DFT (PBEsol) predicts that cubic Au₂Ga₃Zn (No. 224) (remark: without LO-TO splitting) has a highest-frequency Γ mode without LO–TO splitting of 189 cm⁻¹.
r2SCAN meta-GGA gives MnNi6Sn (P4/mmm) a magnetic moment of 0.8 μB/atom.
r2SCAN+D3(BJ) predicts that tetragonal Cu₂O₂SSb₂Se (No. 99) has a ΔEf of -0.7 eV atom⁻¹.
HSE06 hybrid DFT gives orthorhombic Cu₂GeSSe₂ (No. 36) (+1.12% [100]/[010] shear strain) a calculated bandgap of 1.2 eV.
DFT-LDA predicts that GeO (P63mc) has a calculated Eg (direct) of 1.778 eV.
r2SCAN meta-GGA predicts that monoclinic LaO₄W (No. 15) has an average volume per atom of 14 Å^3/atom.
r2SCAN meta-GGA gives tetragonal Ni₈ScTi₂Zn₄Zr (No. 139) an electronic density of states near the Fermi level (within about 0.4 eV) of 0.720 states/eV per atom.
PBEsol+D3(BJ) gives triclinic C₂₀F₁₄N₄ (No. 2) (pressure: 3 GPa) a calculated Eg (direct) of 1.380 eV.
HSE06 hybrid DFT gives tetragonal Ag₄AlCu₃ (No. 139) (+3.6% [001] uniaxial strain) an electronic density of states near the Fermi level (within about 0.2 eV) of 0.209 states/eV per atom.
SOGGA predicts that stannite-type CCdTS (+0.5% [110] uniaxial strain) has an E(ε) − E(0) of 0.100 meV per atom and a σ_uniaxial (tensile > 0) of 0.380 GPa.
HSE06 hybrid DFT gives tetragonal Ag₆GeO₈S (No. 141) ((001) in-plane biaxial strain of -1%) a calculated bandgap of 0.8 eV.
r2SCAN meta-GGA predicts that CsK2MnSe4 (I-42m) has a largest single-site spin moment (m_max) of 2.342 μB.
MACE-MPA-0 (machine-learned potential) gives InAl3NAs3 (Pmm2) a Hill shear modulus of 27.61 GPa, a modulus of elasticity (Hill average) of 74.65 GPa, a ν_VRH of 0.352, a Vickers hardness (empirical model) of 4.169 GPa, a longitudinal acoustic velocity (polycrystalline average) of 5.239 km s⁻¹ and a polycrystalline shear wave velocity of 2.504 km s⁻¹.
r2SCAN+D3(BJ) gives Ge4SSe6Te (P3m1) a C33 of 33.63 GPa, a C44 of 7.97 GPa and a ν_VRH of 0.279.
MS2 predicts that triclinic GeLi₄S₆Si (No. 1) has a calculated Eg (direct) of 3.258 eV.
SevenNet-l3i5 (machine-learned potential) predicts that tetragonal Co₄InSc₅ (No. 123) has a Hill shear modulus of 26.05 GPa, a modulus of elasticity (Hill average) of 71.33 GPa, a C11 of 148.7 GPa, a C12 of 73.05 GPa, a C13 of 66.49 GPa and a C33 of 116.3 GPa.